According to r2SCAN ΔSCF on r2SCAN+rVV10 geometries, a surface N atom (bonded to H and Si, and to Si of the adsorbate; donating an H bond to N; level with the adsorbate-free surface's top heavy atom) beside the adsorbed product of the step N-SiCl3* + NH3 → N-SiCl2(NH2)* + HCl (earlier: SiCl4 binds at N-H and loses Cl as HCl) on (0001) surface of β-Si3N4 with NH2 and NH coverages of 6.0 and 6.0 nm⁻² (coverage 0.67 per nm²) (remark: its lab check passed, but had no case like this; the product may have lower forms) has a N 1s binding energy (referenced to the vacuum level of the adsorbate-free surface, calibrated to one measured line) of 401.48 eV, a N 1s core-level shift with respect to the substrate line of 1.06 eV, a ΔBE_initial(N 1s) vs. substrate peak of 0.60 eV and a final-state contribution to the N 1s core-level shift relative to the substrate peak of 0.46 eV.
According to HSE06 ΔSCF on r2SCAN+rVV10 geometries, an N atom (in C6H6N; bonded to H and C, and to Si of the surface) of the adsorbed product of the step OH* + aniline → NHPh* + H2O on α-cristobalite SiO2(101) with 4.9 single silanols per nm² (coverage 0.61 per nm²) (remark: its lab check passed, but had no case like this; the product may have lower forms) has a N 1s binding energy (referenced to the vacuum level of the adsorbate-free surface, calibrated to one measured line) of 404.38 eV.